1. LiCo6P4 (P-6m2): r²SCAN incompressibility 211 GPa
2. Pr2Co12P7 (P-6): r²SCAN incompressibility 187 GPa
3. FeCo2Os (Cmcm): GGA-PBEsol incompressibility 293 GPa
4. Al2V2O7 (P-1): r²SCAN incompressibility 216 GPa
5. Li2NbO3 (Immm): r²SCAN incompressibility 149 GPa
6. YNi9In2 (P4/mbm): r²SCAN incompressibility 157 GPa
7. Mn3Fe3Si2P (P-62m): r²SCAN incompressibility 183 GPa
8. Fe4CoB3 (I4/mcm): r²SCAN incompressibility 220 GPa